DFT results

Task: estimate the DFT-PBEsol result for tetragonal LaRuRhAs2 (#119).
Answer: formation energy per atom -0.86 eV/atom

Q: What does optPBE-vdW give for tetragonal CsRbBr2F2 (#107)?
A: The formation energy per atom is -2.06 eV/atom.

Task: estimate the PET-OMAD-S (machine-learned potential) result for AuPd2In (I4/mmm).
Answer: formation energy per atom -0.44 eV/atom

Task: estimate the mBEEF result for monoclinic MoNi (#11).
Answer: formation energy per atom -0.01 eV/atom

Task: estimate the DFT-r2SCAN result for monoclinic ScSb2Se4Br (#12).
Answer: formation energy per atom -0.90 eV/atom

Task: estimate the DFT-r2SCAN result for triclinic CaCd2Al2Se6 (#1).
Answer: formation energy per atom -1.07 eV/atom

Q: What does PET-OMat-S (machine-learned potential) give for rhombohedral Ta2VFe3 (#166)?
A: The formation energy per atom is -0.23 eV/atom.

Q: What does PET-OMat-S (machine-learned potential) give for Mg2Cd2Zn2Te5Se (Pm)?
A: The formation energy per atom is -0.64 eV/atom.

Task: estimate the DFT-r2SCAN result for alpha-PbO2 (#60).
Answer: formation energy per atom -0.97 eV/atom
In the lab, it shows a formation enthalpy of -265.77 kJ/mol (α, orthorhombic, 298 K).

Q: What does PET-OMat-S (machine-learned potential) give for orthorhombic Ga2STe2 (#44)?
A: The formation energy per atom is -0.42 eV/atom.

Task: estimate the PET-MAD-S 1.6 (machine-learned potential) result for cubic MgZr3C (#221).
Answer: formation energy per atom -0.41 eV/atom

Q: What does SevenNet-l3i5 (machine-learned potential) give for tetragonal ScCo2BSi (#107)?
A: The formation energy per atom is -0.73 eV/atom.

Q: What does AM05 give for orthorhombic Y2Pd2CdHgGe4 (#21)?
A: The formation energy per atom is -0.55 eV/atom.

Task: estimate the PET-OMAD-S (machine-learned potential) result for tetragonal Tl2AlH5 (#123).
Answer: formation energy per atom 0.16 eV/atom

Task: estimate the rVV10 result for Bi4Se4Br3Cl (Cm).
Answer: formation energy per atom -0.70 eV/atom

Q: What does SCAN give for tetragonal Al4As2PSb (#82) (remark: doubtful: it includes the strain energy of another functional's geometry)?
A: The formation energy per atom is -0.52 eV/atom.

Task: estimate the DFT-HSE06 result for tetragonal V2MoIr (#123).
Answer: formation energy per atom -0.41 eV/atom

Task: estimate the r2SCAN+D3(BJ) result for rhombohedral Ga2TeSe (#160).
Answer: formation energy per atom -0.52 eV/atom

Q: What does vdW-DF3-opt2 give for rhombohedral CdZn3Se3Te (#160)?
A: The formation energy per atom is -0.56 eV/atom.

Task: estimate the DFT-HSE06 result for tetragonal Mg2LaZn2 (#139).
Answer: formation energy per atom -0.26 eV/atom

Task: estimate the DFT (LDA) result for trigonal PbSi2Ge3 (#156).
Answer: formation energy per atom 0.17 eV/atom

Task: estimate the mBEEF result for Rh2Zr3Cd (Fmmm).
Answer: formation energy per atom -0.30 eV/atom

Task: estimate the optB88-vdW result for orthorhombic TaTiSi2 (#38).
Answer: formation energy per atom -0.50 eV/atom

Task: estimate the rSCAN result for orthorhombic Hg3CdS2Se2 (#35) (remark: doubtful: it includes the strain energy of another functional's geometry).
Answer: formation energy per atom -0.36 eV/atom